Ca2NiVO6 (space group P4/mmm) was studied in DFT (PBEsol) (remark: doubtful), where its density of states within about 0.2 eV of the Fermi level equals 0.155 states/eV per atom.

TaWSe2Te2 (space group P3m1) was studied in optB86b-vdW, where its density of states within about 0.2 eV of the Fermi level equals 0.551 states/eV per atom.

Within DFT (r2SCAN), Li2Au2Sn2Sb3As (space group Fmm2) is found to have a density of states within about 0.2 eV of the Fermi level of 0.168 states/eV per atom.

InGa3N3Sb (space group P3m1) (-0.8% biaxial strain in the (0001) plane) was studied in rVV10, where its density of states within about 0.2 eV of the Fermi level equals 0.135 states/eV per atom, its energy relative to the unstrained cell equals 1.944 meV/atom and its mean in-plane stress, positive in tension equals -2.250 GPa.